Computed values

- tetragonal (P42/nmc) ZrO2 with Se on 6.25% of the anion sites, unstrained Zr₃₂O₆₀Se₄ supercell: r2SCAN+rVV10 (remark: the tetragonal cell is distorted, and is tetragonal only on average) average AIM (Bader) charge of Zr 2.64 e, average AIM (Bader) charge of O -1.34 e, average AIM (Bader) charge of Se -1.03 e
- tetragonal perovskite barium metatitanate, zirconium substituting for titanium (Zr_Ti): r2SCAN with HSE06 band edges (remark: the perfect host is probably unstable at 0 K) only stable charge state 0.00 e
- isolated neutral Sn–I atom pair, collision: head-on, energy: CM frame, electronic state: lowest found: scalar-relativistic ωB97M-V (remark: not checked against measurements) apsis of the collision at 1 eV 2.095 angstrom, apsis of the collision at 3 eV 2.007 angstrom, apsis of the collision at 10 eV 1.821 angstrom, apsis of the collision at 30 eV 1.574 angstrom, apsis of the collision at 100 eV 1.267 angstrom, apsis of the collision at 300 eV 1.007 angstrom
- bare W(110), reaction [C4H7O]* + Ru(tmm)(CO)3 → [C4H7O]Ru(tmm)(CO)2* + CO (Ru(tmm)(CO)3 = tricarbonyl(trimethylenemethane)ruthenium) at a full inhibitor layer of butanal (bound by butanal → C4H7O* + ½ H2; 4.0 per nm²), less one molecule per cell,, 1.48 nm² cell, gas at 10 Pa: transition-state theory on rev-vdW-DF2//r2SCAN+rVV10 (remark: not checked against measurements; from a constrained structure, not a true saddle; with estimated vibrations) log10 of the rate constant from the adsorbed state in s⁻¹ at 250 °C 4.6
- monoclinic P21/c HfO₂ co-doped with Al (12.5%) and Ta (12.5%) on the cation sublattice, relaxed lattice parameters and positions (zero stress), one Hf₂₄Al₄Ta₄O₆₄ SQS, no configurational averaging: r2SCAN+rVV10 (remark: not checked against measurements) theoretical bandgap (counting any defect levels) 3.89 eV
- SiC [P63mc], Si vacancy at the Si core of the basal 90° Shockley partial, 4H polytype, Burgers vector 1/3⟨1-100⟩, line along ⟨11-20⟩, glide plane (0001), core structure: glide set, with the double-period reconstruction, one defect per 12.3 Å of line: DFT-r2SCAN (remark: this method missed its lab check in Si; a neighbour fills the vacancy at the core or in the bulk) segregation energy to the dislocation for charge state +1, sign chosen so that positive means attraction 3.47 eV, segregation energy to the dislocation for charge state +2, sign chosen so that positive means attraction 3.32 eV, segregation energy to the dislocation for charge state 0, sign chosen so that positive means attraction 4.00 eV, segregation energy to the dislocation for charge state -1, sign chosen so that positive means attraction 3.55 eV, segregation energy to the dislocation for charge state -2, sign chosen so that positive means attraction 3.49 eV
- underdense amorphous InGaZnO₄ of density 5.24 g/cm³, O atom (of a hydroxyl; neighbours Zn at 2.03 Å (which has 4 O), Zn at 2.11 Å (4 O), Zn at 2.12 Å (4 O); H at 0.971 Å; 0.97 Å from the defect) at interstitial H (charge +1; as a hydroxyl; nearest metals Zn at 2.5 Å, Zn at 2.6 Å, Zn at 2.6 Å, In at 2.7 Å and In at 3.2 Å), 1 eV broadening, energies calibrated against the measured ZnO peak: LAK with a full core hole on r2SCAN geometries (remark: such values missed their lab check; a learned potential made the glass; includes a lasting rearrangement of the glass) onset energy of the oxygen K-edge NEXAFS spectrum at the 0.25 Mb level 533.26 eV, normalized first moment of the O K-edge XAS spectrum over 528–548 eV 538.97 eV, energy position of peak 1 of 2 in the O K-edge X-ray absorption near-edge structure 535.9 eV, energy position of oxygen K-edge XANES peak 2 of 2 537.8 eV
- pseudomorphic Al0.25Ga0.75N on GaN(0001), N atom (bonded to 1 H at 1.00 Å, 1 Al at 1.91 Å and 2 Ga at 1.97 Å; bonded to the added H; 6.4 Å into the Al0.25Ga0.75N from the interface at the Ga face (0001) of GaN) at interstitial H (charge +1; 5.4 Å into the Al0.25Ga0.75N from the interface at the Ga face (0001) of GaN) in a stack: r2SCAN ΔSCF on HSE06 geometries (remark: atoms' shifts narrowly missed their lab check; one small model of the interface; the alloy is an ordered stand-in; includes this model's interface dipole) ΔBE(N 1s) vs. the interior average of defect-free GaN 1.27 eV
- aqueous [Cu(S₂O₃)(H₂O)₃] complex, square pyramidal, doublet, ligand bound by 1 S and 1 sulfuryl O; ligand, in any protonation state: thiosulfate: B3LYP-D4/C-PCM with no outer waters harmonic frequency of the highest-energy normal mode 3833 cm-1
- atomic Mo bound to the silicon-modified Mo(321) surface (16.2 Si adatoms per nm²), cell cross-section 1.11 nm^2: rev-vdW-DF2 (remark: the surface itself rearranges; the layer rearranges into a higher form than its reference, and a lower one may exist) smallest bond length between Mo of the adsorbate and Si of the surface 2.33 angstrom, shortest adsorbate-surface Mo-Mo bond length 3.23 angstrom
- near-interface V_O, monoclinic HfO₂(001) on amorphous SiO₂, 0.6 Å into the amorphous SiO2 from interface 1, total charge +1, reaction: H in the O vacancy → the vacancy + H on a nearby anion: DFT-HSE06 (remark: one path at one site in one model; not checked against measurements) activation energy of the forward reaction 2.14 eV, reverse barrier 0.88 eV, reaction energy 1.25 eV
- gaseous StBu, name: tert-butanethiyl radical: binary-encounter-Bethe (BEB) theory on Hartree-Fock orbitals with an ωB97M-V threshold peak value of the total electron ionisation cross-section Q_ion 14.0 Å²
- α-cristobalite SiO2(101) with 4.9 single silanols per nm², reaction Hf-O-H* + ZnEt2 → Hf-O-ZnEt* + C2H6 (next cycle's ligand exchange; following O-H* + HfCl4 → O-HfCl3* + HCl and then O-HfCl3* + H2O → O-HfCl2(OH)* + HCl and then O-HfCl2(OH)* + H2O → O-HfCl(OH)2* + HCl and then O-HfCl(OH)2* + H2O → O-Hf(OH)3* + HCl; the grafted Hf is bonded to one O and one OH of the surface), 1.63 nm² cell: rev-vdW-DF2//r2SCAN+rVV10 (remark: r2SCAN+rVV10 missed its lab check on barriers) E_a from the adsorbed state 0.76 eV, apparent barrier referenced to separated reactants 0.20 eV, E_a,rev (from adsorbed products) 1.61 eV, effective energy barrier including the desorption step (largest climb from any state to any later state) 0.76 eV
- the aqueous cleavage of the Ge-Si bond of Ge(SiH3)(OH)2-SiH3 (a cluster model of SiGe) by F⁻, 2 further explicit waters, etchant at 1 mol/L, associative path: ωB97M-V/C-PCM//B3LYP-D4 (remark: this method missed its lab check; ωB97M-V's barriers for Ge and SiGe are far above those from measured etch rates) activation free energy at 25 °C (largest rise from the reactants or any earlier minimum) 96.2 kJ mol⁻¹, log10(k_Eyring/s⁻¹) per bond at 25 °C with 1 mol/L etchant -4.1
- dissociation of adsorbed CHC to adsorbed CH and C on the Rh(111) surface with atomic iodine preadsorbed at a coverage of 4.0 nm⁻², cell cross-section 1.01 nm^2: optB88-vdW//rev-vdW-DF2 (remark: the same calculation in rev-vdW-DF2 missed its lab check on clean surfaces' barriers; the saddle has no imaginary mode on a rigid slab; the barrier may be too low, as DFT didn't follow the whole path) E_a from the adsorbed reactant 0.83 eV, reverse E_a relative to isolated adsorbed products 1.19 eV, transition-state destabilisation relative to the clean surface, both energies referenced to the gas (positive = less stable) 0.58 eV
- gas-phase reaction GeMe3(Me-amd) → GeMe2(Me-amd) + Me, Me-amd: N,N'-dimethylacetamidinato: r2SCAN-D4//PBE0-D3(BJ) BDE at 298 K 304.6 kJ mol⁻¹